Computed values

cubic MnS2 (space group Fd-3m, cubic), opposite spins on successive (001) layers | GGA-PBEsol | density of states within about 0.4 eV of the Fermi level 0.388 states/eV per atom | largest spin moment on one atom 2.587 μB | energy relative to the ferromagnetic start 26.89 meV per Mn atom; vs experiment: MnS2 (Pa-3): ordered moment = 5 μB (for Mn, 4.2 K)